TaW₂S₄Se₂, 2D sheet / TM / electronic density of states near the Fermi level (within about 0.4 eV): 0.332 states/eV per atom